DFT results

Compound & Symmetry & System & Theory & Result \\
\hline
Zn₂CdS₂Se & C222 & (001)-plane biaxial strain: +0.5% & HSE06 & lattice constant a 3.833 Å; lattice constant b 7.078 Å; lattice constant c 9.080 Å; density 5.207 g/cm³; mean distance to the nearest neighbour 2.441 Å; shortest distance from Cd to its first shell of neighbours 2.576 Å \\
Al₂SiS & I4̄2d & - & r²SCAN & hole mass (harmonic mean over directions) 0.597 m_e \\
ordered MgS₀.₅Te₀.₅ & I4̄2d & - & PBEsol & energy of formation -1.10 eV/atom \\
W₃Ta₂Ti & P4/mmm & - & r2SCAN+SOC & energy of formation -0.01 eV/atom \\